First-principles data

Calculations on RbNaS (space group P-6m2) with SCAN+rVV10 yield an electron effective mass of 0.31 electron masses.